Computed values

* Sn bulk diffusion in Mo (bcc): r²SCAN (remark: this method missed its lab check) Sn_Mo–V_Mo pair migration barrier 1.75 eV